Simulation summary

Formula  Case  Method  Remark  Result
non-crystalline In-Zn oxide of metal composition In:Zn = 1:5  O atom (of a hydroxyl; neighbours Zn at 1.92 Å (which has 4 O), Zn at 1.93 Å (3 O); H at 0.994 Å; 0.99 Å from the defect) at interstitial H (charge -1; as a hydroxyl; nearest metals Zn at 2.5 Å, Zn at 2.5 Å, Zn at 2.5 Å, Zn at 2.6 Å and Zn at 3.1 Å)  HSE06 ΔSCF on r2SCAN geometries  a learned potential made the glass; it may ionize in a larger cell; metals trap two of the electrons, and in HSE06 such forms are almost never as stable as charge +1; without the cell's charged background, about 0.2 eV higher per unit of positive charge  O 1s chemical shift in binding energy, referenced to the average of all O sites in the defect-free film 0.23 eV
non-crystalline In-Ga oxide of metal composition In:Ga = 3:1  O atom (bonded to 3 In and 1 Ga at 1.97 to 2.34 Å), non-defective cell, melt-quench realization 8  r2SCAN meta-GGA  such values missed their lab check; a learned potential made the glass; the sign means little, as η is near 1  nuclear quadrupole coupling constant C_Q of ¹⁷O 2.03 MHz; quadrupolar asymmetry 0.98
Ga_i point defect near the interface of a-HfO2 on a-In3GaZn2O8  0.6 Å into the amorphous In3GaZn2O8 from interface 2, bonded to 6 O at charge +3  r2SCAN meta-GGA  one site in one model; shallow levels aren't counted; includes a wider rearrangement of the stack  Fermi-level-independent charge state in the band gap of amorphous In3GaZn2O8 3 e
InGaZnO4 (R3m) containing 1.4×10²¹ cm⁻³ of Ta_Zn defects (11.1% of Zn sites)  gallium and zinc occupying different crystal layers, neutral dopant superlattice, r2SCAN cell parameters of the undoped host, site symmetry m (C_s), SOC excluded  TASK on r2SCAN geometries  not checked against measurements; another form is close in energy, and other methods may prefer it  average energy of the spin-minority Ta d-derived level within the conduction band, referenced to the valence-band maximum 5.88 eV; bottom of the Ta d level in the conduction band in the minority-spin channel, referenced to the valence band maximum 5.57 eV; top of the minority-spin Ta d level in the conduction band above the valence band edge 6.22 eV; minority-spin Ta d-level occupancy in the CB 0.0 %; Ta-projected weight of the minority-spin Ta d level within the conduction band 48 %